Compound  Case  Theory  Remark  Result
intermediate in the aqueous oxidation of the Si-Si bond of Si(SiH3)2F-SiH3 (a cluster model of silicon) by peracetic acid  3 further explicit waters, etchant at 1 mol/L, multistep oxidation; at this point: adduct  B3LYP-D4/C-PCM  -  Si–Si_LG distance (LG: leaving group) 2.364 Å; new Si–O bond length 1.958 Å; angle between the newly bound group and the leaving group at the reaction center 82 °
intermediate in the aqueous oxidation of the Si-Si bond of Si(SiH3)F2-SiH3 (a cluster model of silicon) by H2O2  3 further explicit waters, etchant at 1 mol/L, multistep oxidation; at this point: adduct  B3LYP-D4/C-PCM  -  Si–Si_LG distance (LG: leaving group) 2.365 Å; new Si–O bond length 1.849 Å; angle between the newly bound group and the leaving group at the reaction center 87 °
fourth transition state in the aqueous cleavage of the Si-Si bond of Si(OH)3-SiH3 (a cluster model of silicon) by HF2⁻ with NH4⁺  3 further explicit waters, etchant at 1 mol/L, its parts already together, associative path; at this point: 2 H transfers  B3LYP-D4/C-PCM  -  Si–Si_LG distance (LG: leaving group) 4.868 Å; imaginary-mode frequency νi (magnitude) 390 cm^-1
reaction SiH3N(CH3)2(g) + SiHCl3(g) → SiH3SiCl3(g) + HN(CH3)2(g)  -  ωB97X-D3(BJ)  -  Si-Si distance (new bond in the first product) 2.31 Å; Si-Si Mayer bond order (new bond in the first product) 0.94; net atomic charge on the first product's reaction-site Si from Hirshfeld population analysis 0.22 e; distance between the newly bonded H and N atoms in the second product 1.01 Å; Mayer bond order (MBO) of the newly formed H–N bond in the second product 0.98
the second intermediate in the aqueous cleavage of the Si-Si bond of Si(OH)3-SiH3 (a cluster model of silicon) by OH⁻  3 further explicit waters, etchant at 1 mol/L, associative path; at this point: with the bond broken and a new group on the center  B3LYP-D4/C-PCM  -  Si–Si_LG distance (LG: leaving group) 4.316 Å
reaction SiH(CH3)3(g) + SiH4(g) → CH3Si(CH3)2SiH3(g) + H2(g)  -  ωB97X-D3(BJ)  -  Si-Si distance (new bond in the first product) 2.33 Å; Si-Si Mayer bond order (new bond in the first product) 0.93; net atomic charge on the first product's reaction-site Si from Hirshfeld population analysis 0.29 e; interatomic distance for the second product's new H-H bond 0.76 Å; Mayer bond order (MBO) of the H–H bond formed in the second product 1.00
the second transition state in the aqueous cleavage of the Si-Si bond of Si(OH)2F-SiH3 (a cluster model of silicon) by HF2⁻  3 further explicit waters, etchant at 1 mol/L, associative path; at this point: Si-Si breaks  B3LYP-D4/C-PCM  -  Si–Si_LG distance (LG: leaving group) 3.213 Å; imaginary-mode frequency νi (magnitude) 172 cm^-1
third transition state in the aqueous cleavage of the Si-Si bond of Si(SiH3)2(OH)-SiH3 (a cluster model of silicon) by HF2⁻  2 further explicit waters, etchant at 1 mol/L, associative path; at this point: H transfer  B3LYP-D4/C-PCM  -  Si–Si_LG distance (LG: leaving group) 4.039 Å; imaginary-mode frequency νi (magnitude) 746 cm^-1
third transition state in the aqueous cleavage of the Si-Si bond of SiF2-Si on an edge of a ten-atom cage cut from silicon and capped with H, as on a (100) face (a cluster model of silicon) by water  3 further explicit waters, in pure water, associative path; at this point: 2 H transfers  B3LYP-D4/C-PCM  -  Si–Si_LG distance (LG: leaving group) 4.100 Å; imaginary-mode frequency νi (magnitude) 636 cm^-1
intermediate in the aqueous cleavage of the Si-Si bond of SiH(OH)2-SiH3 (a cluster model of silicon) by water  3 further explicit waters, in pure water, direct path with no adduct; at this point: with the bond broken and a new group on the center  B3LYP-D4/C-PCM  -  Si–Si_LG distance (LG: leaving group) 3.960 Å
gaseous Si(SiCl3)  name: (trichlorosilyl)silicon  ωB97X-D3(BJ)  -  silicon–silicon distance 2.280 Å
first transition state in the aqueous cleavage of the Si-Si bond of SiH2-SiH2 in the ring SiH2(SiH2)3 (a cluster model of amorphous silicon) by HF  3 further explicit waters, etchant at 1 mol/L, associative path; at this point: Si-F forms and 2 H transfers  B3LYP-D4/C-PCM  -  Si–Si_LG distance (LG: leaving group) 2.516 Å; imaginary-mode frequency νi (magnitude) 84 cm^-1; Si···F distance for the bond being formed 1.878 Å; ∠(incoming group···central atom–leaving group) 173 °
third transition state in the aqueous oxidation of the Si-Si bond of SiF-Si at a corner of a ten-atom cage cut from silicon and capped with H, as on a (111) face (a cluster model of silicon) by HO2⁻  3 further explicit waters, etchant at 1 mol/L, multistep oxidation; at this point: Si-O forms, O-O breaks and H transfer  B3LYP-D4/C-PCM  -  Si–Si_LG distance (LG: leaving group) 4.031 Å; imaginary-mode frequency νi (magnitude) 461 cm^-1
transition state in the aqueous oxidation of the Si-Si bond of SiH2-Si on an edge of a ten-atom cage cut from silicon and capped with H, as on a (100) face (a cluster model of silicon) by peracetic acid  3 further explicit waters, etchant at 1 mol/L, one-step oxidation; at this point: 2 Si-O bonds form, Si-Si breaks, O-O breaks and H transfer  B3LYP-D4/C-PCM  -  Si–Si_LG distance (LG: leaving group) 2.458 Å; imaginary-mode frequency νi (magnitude) 510 cm^-1; Si···O distance for the bond being formed 1.821 Å; ∠(incoming group···central atom–leaving group) 71 °
the third transition state in the aqueous cleavage of the Si-Si bond of Si(OH)2F-SiH3 (a cluster model of silicon) by HF2⁻  3 further explicit waters, etchant at 1 mol/L, associative path; at this point: H transfer  B3LYP-D4/C-PCM  -  Si–Si_LG distance (LG: leaving group) 4.121 Å; imaginary-mode frequency νi (magnitude) 760 cm^-1
gas-phase oxidative addition Ru(dmbd)(CO)2 + Si2H6 → Ru(SiH3)2(dmbd)(CO)2  dmbd: 2,3-dimethylbutadiene  ωB97X-D3(BJ)  the bond is only partly broken in the product  distance between the formerly bonded Si atoms in the product 2.80 Å; MBO of the cleaved Si–Si bond in the product 0.29; Ru-Si distance (shorter new bond in the product) 2.42 Å; Ru-Si Mayer bond order (shorter new bond in the product) 0.70; Ru-Si distance (longer new bond in the product) 2.43 Å; Ru-Si Mayer bond order (longer new bond in the product) 0.68
the second transition state in the aqueous cleavage of the Si-Si bond of Si(OH)2-Si on an edge of a ten-atom cage cut from silicon and capped with H, as on a (100) face (a cluster model of silicon) by F⁻  3 further explicit waters, etchant at 1 mol/L, associative path; at this point: Si-Si breaks  B3LYP-D4/C-PCM  -  Si–Si_LG distance (LG: leaving group) 3.018 Å; imaginary-mode frequency νi (magnitude) 65 cm^-1
the first intermediate in the aqueous cleavage of the Si-Si bond of Si(GeH3)(SiH3)(OH)-SiH3 (a cluster model of SiGe) by F⁻  3 further explicit waters, etchant at 1 mol/L, associative path; at this point: adduct  B3LYP-D4/C-PCM  -  Si–Si_LG distance (LG: leaving group) 2.349 Å; new Si–F bond length 1.802 Å; angle between the newly bound group and the leaving group at the reaction center 93 °
the first transition state in the aqueous cleavage of the Si-Si bond of Si(OH)3-SiH3 (a cluster model of silicon) by HF2⁻  1 further explicit water, etchant at 1 mol/L, associative path; at this point: Si-F forms  B3LYP-D4/C-PCM  -  Si–Si_LG distance (LG: leaving group) 2.330 Å; imaginary-mode frequency νi (magnitude) 117 cm^-1; Si···F distance for the bond being formed 2.223 Å; ∠(incoming group···central atom–leaving group) 76 °
first transition state in the aqueous cleavage of the Si-Si bond of Si(SiH3)2(OH)-SiH3 (a cluster model of silicon) by HF2⁻  4 further explicit waters, etchant at 1 mol/L, associative path; at this point: Si-F forms and 2 H transfers  B3LYP-D4/C-PCM  -  Si–Si_LG distance (LG: leaving group) 2.345 Å; imaginary-mode frequency νi (magnitude) 121 cm^-1; Si···F distance for the bond being formed 2.179 Å; ∠(incoming group···central atom–leaving group) 78 °
the first intermediate in the aqueous cleavage of the Si-Si bond of Si(OH)3-SiH3 (a cluster model of silicon) by OH⁻  2 further explicit waters, etchant at 1 mol/L, associative path; at this point: adduct  B3LYP-D4/C-PCM  -  Si–Si_LG distance (LG: leaving group) 2.367 Å
the second transition state in the aqueous cleavage of the Si-Si bond of Si(SiH3)3-SiH3 (a cluster model of silicon) by HF  3 further explicit waters, etchant at 1 mol/L, associative path; at this point: Si-Si breaks and 2 H transfers  B3LYP-D4/C-PCM  -  Si–Si_LG distance (LG: leaving group) 3.554 Å; imaginary-mode frequency νi (magnitude) 88 cm^-1
the second intermediate in the aqueous cleavage of the Si-Si bond of SiH2-Si on an edge of a ten-atom cage cut from silicon and capped with H, as on a (100) face (a cluster model of silicon) by OH⁻  3 further explicit waters, etchant at 1 mol/L, associative path; at this point: with the bond broken and a new group on the center  B3LYP-D4/C-PCM  -  Si–Si_LG distance (LG: leaving group) 4.213 Å; new Si–O bond length 1.669 Å; angle between the newly bound group and the leaving group at the reaction center 43 °
intermediate in the aqueous oxidation of the Si-Si bond of SiH(OH)-SiH2 in the ring SiH(OH)(SiH2)4 (a cluster model of amorphous silicon) by HO2⁻  3 further explicit waters, etchant at 1 mol/L, multistep oxidation; at this point: adduct  B3LYP-D4/C-PCM  -  Si–Si_LG distance (LG: leaving group) 2.353 Å